{"compound": "Ti-In-Bi compound Ti6InBi", "space_group": "Amm2", "method": "r2SCAN meta-GGA", "volume [Å³ per atom]": 18.5}
{"compound": "CH3NH3InCl3", "space_group": "Pm", "method": "r2SCAN+rVV10", "volume [Å³ per atom]": 13.5}